Calculated properties

* Cu2RuV (P4/mmm, No. 123): r²SCAN (remark: without LO-TO splitting) highest zone-center phonon 265 cm⁻¹
* NiCuLaGe2 (I-4m2, No. 119): GGA-PBEsol (remark: without LO-TO splitting) highest zone-center phonon 238 cm⁻¹
* Li4CdN2 (R-3m): GGA-PBEsol (remark: without LO-TO splitting) highest zone-center phonon 628 cm⁻¹
* CrB-type yttrium monosilicide (Cmcm, No. 63), uniaxial strain ε = -1.6% along [100]: r²SCAN (remark: without LO-TO splitting) highest zone-center phonon 334 cm⁻¹
* BaGa2Te4 (Cccm), on the lattice of SrGa2Te4: r²SCAN (remark: without LO-TO splitting) highest zone-center phonon 240 cm⁻¹
* ScSb2Se2S2Br (C2/m, No. 12), uniaxial strain ε = +2% along [010]: HSE06+D3(BJ) (remark: without LO-TO splitting) highest zone-center phonon 302 cm⁻¹
* CuPdLaY (F-43m, No. 216): HSE (remark: without LO-TO splitting) highest zone-center phonon 134 cm⁻¹
* Y3Sc2AlN6 (P4/mmm): PET-MAD-S 1.6 (machine-learned potential) (remark: without LO-TO splitting) highest zone-center phonon 769 cm⁻¹